CsGaCl3 in P-1 / GGA-PBEsol / volume: 34.0 Å³ per atom
monoclinic La₂SiO₅, iron substituting for silicon, substitution level 1/4 / HSE06 / lattice constant a: 9.319 Å / lattice constant b: 7.703 Å / lattice constant c: 6.979 Å / mean distance from the doped site to its 4 nearest neighbours: 1.763 Å / change in volume per atom: 0.996 %
Ti₅Mn₄Co in P4/mmm / r²SCAN (remark: doubtful) / volume: 13.4 Å³ per atom
BaAu₂ in I4₁/amd, (110) face, 7.8 Å thick / r²SCAN / work function: 2.71 eV